DFT results

At the r2SCAN+rVV10 level, ordered Sr0.75Ca0.25O (Pm-3m) shows a density of 4.69 g/cm³, an energy above competing phases of 38 meV/atom and a cohesive energy of 5.49 eV/atom.